Calculated properties

| compound | functional | remark | result |
|---|---|---|---|
| gas-phase reaction Al(CH3CH(CH2)CH3)2F → Al(CH3CH(CH2)CH3)2 + F | ωB97M-V//PBE0-D3(BJ) | not checked against measurements | 298 K enthalpy of reaction 676.0 kJ/mol |
| gas-phase reaction InF3 + H2S → InF2(SH) + HF | r²SCAN-D4//PBE0-D3(BJ) | not checked against measurements | molar enthalpy of reaction, Δ_rH_m, at 298 K -45.4 kJ/mol |
| gas-phase reaction Si(OMe)3(StBu) → Si(OMe)3(SH) + Me2C=CH2 | CCSD(T)//PBE0-D3(BJ) | not checked against measurements | molar enthalpy of reaction, Δ_rH_m, at 298 K 75.5 kJ/mol |
| gas-phase reaction HfCpCl3 → HfCpCl2 + Cl | ωB97M(2)//PBE0-D3(BJ) | not checked against measurements | 298 K enthalpy of reaction 489.0 kJ/mol |